Y3ScIn4N8 (Cm), Cd substituting for In (site 3 of 4), 1 in 8; HSE06; substitution energy: 1.8 eV
potassium sodium scandium fluoride (K<sub>2</sub>NaScF<sub>6</sub>) (No. 87); HSE06; calculated band gap: 9.1 eV